Computed values

Crystal & Symmetry & System & Functional & Remark & Result \\
\hline
isolated system of one neutral calcium atom and one neutral gold atom & - & lowest potential curve found, separated-atom asymptote set to zero & scalar-relativistic r2SCAN & not checked against measurements & interaction energy (0.3 Å apart) 9004.4 eV; interaction energy (0.35 Å apart) 6049.0 eV; interaction energy (0.4 Å apart) 4170.1 eV; interaction energy (0.45 Å apart) 2944.6 eV; interaction energy (0.5 Å apart) 2134.9 eV; interaction energy (0.6 Å apart) 1198.2 eV \\
perovskite SrTiO$_3$ with 1 Sr replaced by La and 1 O by N in a supercell of 4 formula units & - & lowest-energy configuration found, zero stress, space group P1, pseudocubic axes with a ≤ b ≤ c & PBEsol on r2SCAN+rVV10 geometries & not checked against measurements & mean Born effective charge of Ti along a 6.73 e; mean Born effective charge of Ti along b 6.73 e; mean Born effective charge of Ti along c 7.36 e; mean Born effective charge of O along a -3.30 e; mean Born effective charge of O along b -3.30 e; mean Born effective charge of O along c -3.08 e \\
gas-phase reaction Mg(NEtMe)2 → MgH(NEtMe) + MeN=CHMe & - & - & transition-state theory on r2SCAN-D4//PBE0-D3(BJ) & not checked against measurements; the saddle lies below the separated products & log10 of the high-pressure rate constant in s⁻¹ (200 °C) 1.5; log10 of the high-pressure rate constant in s⁻¹ (300 °C) 3.7; log10 of the high-pressure rate constant in s⁻¹ (400 °C) 5.2 \\
(100)-oriented Si (2×1 reconstruction, starting termination of one H per dimer atom, subsequent HF uptake of 0.8 nm⁻²) & - & recoil ejection of SiHF from the surface, single 6.135 eV recoil event, entire SiHF fragment knocked perpendicularly away from the surface, initially held by 2 Si–Si bonds with its Si atom 1.34 Å lower than the highest atom, lateral cell area 1.18 nm², 0 K & r2SCAN molecular dynamics & - & largest displacement in the slab (as the SiHF comes clear) 0.55 Å \\
intermediate in the aqueous cleavage of the Al-O bond of [Al(OH)3-OSi(OH)3]⁻ (a cluster model of a silicate of Al) by HCl & - & 3 further explicit waters, etchant at 1 mol/L, its parts already together, a path on which the metal first binds the new group; at this point: with the bond whole and a new group other than water on the metal & ωB97M-V/SMD//B3LYP-D4 & - & Al-O Wiberg bond order (bond to the leaving group) 0.30; intrinsic atomic orbital charge on the central Al 1.35 e; intrinsic atomic orbital charge on the leaving O -0.87 e; Al-Cl Wiberg bond order (new bond) 0.55 \\
tetragonal AuHf$_2$ & I4/mmm & r²SCAN geometry & GGA-PBEsol & - & ballistic conductance per area (across the (001) plane) 0.325 ×10¹⁵ S/m²; ballistic conductance per area (across the (100) plane) 0.381 ×10¹⁵ S/m²; ballistic conductance per area (across the (110) plane) 0.384 ×10¹⁵ S/m²; ballistic conductance per area (across the (101) plane) 0.374 ×10¹⁵ S/m²; ballistic conductance per area (across the (111) plane) 0.382 ×10¹⁵ S/m² \\
thermal Ir ALD on Ir(111) with (EtCp)Ir(COD) as the precursor and O$_3$ as the co-reactant & - & doses: 10 Pa for 2 s then 100 Pa for 10 s, with 5 s purges, cod: 1,5-cyclooctadiene & a mean-field microkinetic model on optB88-vdW//rev-vdW-DF2 (worse than guessing on published processes) & this model missed its lab check; the model has no sink for the precursor's carbon, so any that stays limits growth; saturation is unsure, as dense layers rebuild the surface; self-limited growth & net Ir growth per cycle (300 °C) 0.53 atoms/nm² \\
amorphous SiO$_2$ with 4.1 OH per 100 Å² of surface & - & reaction O-H* + SiHCl3 → O-SiCl3* + H2, 1.45 nm² supercell, gas pressure 10 Pa & transition-state theory on HSE06-D3(BJ)//r2SCAN+rVV10 & r2SCAN+rVV10 missed its lab check on sticking probabilities; one patch of a glass that a learned potential made; the slab has a lower form; with estimated vibrations & log10 of the rate constant of the reaction from the adsorbed state in s⁻¹ (250 °C) -1.9 \\
B-doped wurtzite GaN with B on 8.33% of cation sites & - & (0001) film, biaxial strain ε = +3%, one quasi-random cation arrangement in a Ga$_{44}$B$_4$N$_{48}$ cell & r2SCAN+rVV10 & - & volume per cation site 22.52 Å³; c/a ratio 1.559; mean internal parameter u 0.3832; mean in-plane stress (positive if tensile) 12.6 GPa \\
reaction of gaseous MoCl$_4$ with 8 SiH$_3$Cl(g) to give solid MoSi$_2$, 6 SiCl$_2$(g) and 12 H$_2$(g) & - & - & ωB97M-V with measured sublimation enthalpies and rev-vdW-DF2's formation energy of the solid & this method missed its lab check & reaction enthalpy at 298 K 2.93 eV \\
scission of chemisorbed SiCl$_2$I into adsorbed SiCl$_2$ and adsorbed I on CsCl-type RuSi(110) with Ru/Si termination & - & - & rev-vdW-DF2 & not checked against measurements & reaction energy (each species adsorbed separately) -0.17 eV \\
Al(111) with a terrace Br density of 0.9 per nm² & - & etch step *Al + *Br → AlBr(g) (the Al is an adatom, and takes Br from the terrace), 1.10 nm² surface cell & RPBE//r2SCAN+rVV10 & not checked against measurements; the saddle may be that of another motion & activation barrier (from the start of the path) 0.02 eV; reverse barrier (from the adsorbed products) 0.20 eV; overall barrier (largest rise from any state to a later one, desorption included) 0.76 eV \\
S⁺ fragment ion production via e⁻ + MoS$_3$ → MoS$_2$ + S⁺ + 2e⁻ in the gas phase & - & - & B2GP-PLYP-D3(BJ)//ωB97X-D3(BJ) & not checked against measurements; spin-contaminated & thermochemical threshold energy at 0 K 15.06 eV \\
SiCl$_3$⁻ formation from Si(SiCl$_3$)Cl$_2$ by gas-phase DEA with loss of neutral SiCl$_2$ & - & - & PBE0-D3(BJ)//ωB97X-D3(BJ) & not checked against measurements & thermochemical threshold energy at 0 K -1.11 eV \\
monoclinic HfO2(001) on amorphous SiO2 & - & O atom (bonded to 2 Hf at 1.92 to 1.95 Å with an angle of 159°; 2.7 Å from the defect's centre; 0.7 Å into the monoclinic HfO2 from the interface) at an O vacancy with added 2 H (charge 0; 1.2 Å into the monoclinic HfO2 from the interface) in a stack & r2SCAN ΔSCF on HSE06 geometries & atoms' shifts narrowly missed their lab check; one small model of the interface & core-level O 1s binding-energy shift (relative to the mean line inside the monoclinic HfO2 without the defect) -0.45 eV \\
AlN(10$\bar{1}$0) with adsorbed NH$_2$ (one per top Al) and H (one per top N) & - & reaction N-AlCl2* + N2H4 → N-AlCl(NHNH2)* + HCl (co-reactant's ligand exchange; following N-H* + AlCl3 → N-AlCl2* + HCl; the grafted Al is bonded to one N and two NH2 of the surface), 0.93 nm² surface cell & transition-state theory on ωB97M-V//r2SCAN+rVV10 & r2SCAN+rVV10 missed its lab check on barriers; a higher saddle may lie on the way; the products lie above the transition state & log10 of the rate constant of crossing the barrier in s⁻¹ (from the adsorbed state, 300 °C) 3.5; log10 of the rate constant of crossing the barrier in s⁻¹ (from the adsorbed state, 400 °C) 4.7 \\